r²SCAN run on CuSc3SiS7 in P63, +3.38% shear, axes [1-100] and [11-20] finished: calculated smallest direct gap = 1.894 eV